Calculated properties

Compound, Symmetry, System, Functional, Remark, Result
magnesium manganese fluoride Mg2MnF6, "P42/mnm, no. 136", -, r²SCAN+U, -, shear modulus 44 GPa; Young's modulus 115 GPa
tin iridium selenide SnIrSe, "P21/c, no. 14", -, r²SCAN, -, density 10.59 g/cm³; energy above competing phases 11 meV/atom; cohesive energy 4.76 eV/atom
intermetallic LiZn3Ga, "P21/m, no. 11", -, "r²SCAN, for the best-conducting or the mean polarisation", -, energy of the lowest plasmon for the best-conducting or the mean polarisation 13.05 eV
lutetium iron scandium oxide LuFe2ScO6, "P3, no. 143", "temperature: 300, mass of: Sc, mass: 175.0", "Boltzmann equation in r²SCAN, with Sc's mass set to 175", without scattering by spins, "lattice thermal conductivity along b at 300 K by the Boltzmann equation in r2SCAN, with one element's mass changed 7.86 W/(m K); lattice thermal conductivity along c at 300 K by the Boltzmann equation in r2SCAN, with one element's mass changed 7.14 W/(m K)"